Simulation summary

Task: estimate the HSE06+D3 result for BiSF in R3m.
Answer: heat of formation -1.25 eV per atom

Task: estimate the r²SCAN result for BaSrTh2O6 in P21/m.
Answer: heat of formation -3.62 eV per atom

Task: estimate the r²SCAN result for the Y-Mg-Cu-Tl compound Y3Mg2Cu3Tl in Amm2.
Answer: heat of formation -0.27 eV per atom

Task: estimate the r2SCAN+U result for the lithium iron iodide LiFeI4 in P-42c.
Answer: heat of formation -0.64 eV per atom

Q: What does r²SCAN give for KVF6 in P-31c?
A: The heat of formation is -3.07 eV per atom.

Task: estimate the GGA-PBE result for Zr2TiW3 in Cmcm.
Answer: heat of formation -0.09 eV per atom

Q: What does r2SCAN+U give for K2MnPdCl6 in P21/m?
A: The heat of formation is -1.59 eV per atom.

Task: estimate the r2SCAN+U result for the lithium manganese tungsten chloride LiMnWCl6 in R3.
Answer: heat of formation -1.46 eV per atom

Q: What does r²SCAN give for the hafnium titanium tantalum boride HfTiTaB6 in P6_3/mmc?
A: The heat of formation is -0.97 eV per atom.

Task: estimate the r²SCAN result for the Y-Pt-Cu compound Y2Pt3Cu14 in R3m.
Answer: heat of formation -0.31 eV per atom

Q: What does r2SCAN+rVV10 give for Cr2CCl2 in R-3m?
A: The heat of formation is -0.88 eV per atom.

Task: estimate the r²SCAN result for the nickel beryllium silicide Ni4BeSi in Pmn2_1.
Answer: heat of formation -0.42 eV per atom